Computed values

BaCoGa6 [P4/mmm] / DFT (PBEsol) / density of states within about 0.4 eV of the Fermi level: 0.497 states/eV per atom / shear modulus (Hill average): 39.25 GPa / Young's modulus (Hill average): 100.2 GPa / elastic constant C11: 129.5 GPa / elastic constant C12: 41.68 GPa / elastic constant C13: 51.09 GPa
NiCu4Al5 [P4/mmm], (101) surface, 5.8 Å film / r2SCAN meta-GGA (remark: doubtful) / density of states within about 0.2 eV of the Fermi level: 0.406 states/eV per atom
GaHf3Sb2Zr3 [P-62m, No. 189] / r2SCAN meta-GGA / bulk modulus: 123 GPa
PtS2Cl2 [C2/m], sheet, 1 layer / HSE06+D3 / cleavage energy: 0.20 J/m2
Sc4CuTe [P21/m], I substituting for Te, 1 in 4 / r2SCAN+SOC / density of states within about 0.4 eV of the Fermi level: 0.944 states/eV per atom
TaW3S4Se4 [Pmm2], Cl substituting for Se (next to 3 W), 1 in 8 / r2SCAN+D3(BJ) / lattice constant a: 3.262 Å / lattice constant b: 12.47 Å / lattice constant c: 5.657 Å / mean distance from the doped site to its 3 nearest neighbours: 2.490 Å / change in volume per atom: -2.254 %
Ti2WMoC3 [P1], Cr substituting for Ti (site 2 of 2), 1 in 8 / r2SCAN+rVV10 / density of states within about 0.4 eV of the Fermi level: 0.366 states/eV per atom
Al2MoN2Zr3 [P3m1, No. 156] / DFT (PBEsol) (remark: without LO-TO splitting) / highest zone-center phonon frequency: 554 cm-1
YSc2AlN4 [Cmmm], Si substituting for N (next to 1 Al, 4 Sc and 1 Y), 1 in 16 / DFT-LDA (remark: doubtful: it includes the strain energy of another functional's geometry) / substitution energy: 7.24 eV
AlInGa6Te6Se2 [Cm] / OFR2 (remark: doubtful: it includes the strain energy of another functional's geometry) / energy of mixing from InGa3Te3Se and AlGa3Te3Se in the P3m1 structure: -5.177 meV/atom
Mg6RhBi2 [P-62m] / HSE03 / calculated band gap: 0.00 eV
AgInTiZn [P4mm, No. 99], (110)-oriented surface, d_slab = 6.3 Å / r2SCAN+SOC / density of states within about 0.2 eV of the Fermi level: 0.812 states/eV per atom
Lu3AlN [Pm-3m] / r2SCAN meta-GGA / volume: 19.7 Å³/atom
Co4Ni3 [P63/m], (0001) surface, 5.9 Å film / HSE06 hybrid DFT / density of states within about 0.2 eV of the Fermi level: 0.202 states/eV per atom / spin polarisation near the Fermi level: 48.91 % / largest spin moment on one atom: 2.219 μB
Ni3Si4 [C2/m, No. 12], (010)-oriented surface, d_slab = 7.2 Å / DFT (PBEsol) / density of states within about 0.2 eV of the Fermi level: 0.531 states/eV per atom
HfMn2P2, (100)-oriented film, roughly 8 angstroms thick, using the ordered phase's crystallographic axes, outermost manganese atoms replaced by rhenium / r2SCAN meta-GGA / density of states within about 0.2 eV of the Fermi level: 0.658 states/eV per atom